At the LAK + Landauer transport level, the bcc Mo(110) / fluorite AuAl2(110) junction (listed from the bottom up, matched at 4:1 surface cells, strained by up to 2.4%, close-packed rows parallel) (remark: the same calculation in r2SCAN missed its lab check on sharp joins of pure metals; an idealized interface) shows a specific resistance of 2.30 fΩ m², a mean electron reflection probability (incident from the lower Mo) of 75.6 %, a mean electron reflection probability (incident from the upper AuAl2) of 56.7 % and a Landauer conductance per area of 0.2877 ×10¹⁵ S/m².